InZn2AgO4 in No. 121, (110) surface by r2SCAN -> specific surface energy 0.88 J m-2
ordered Ca3Fe2Zr2Sn0.25Si0.75O12 in No. 82 by r2SCAN+U -> theoretical density 4.28 g/cm³, energy relative to competing phases 11 meV atom⁻¹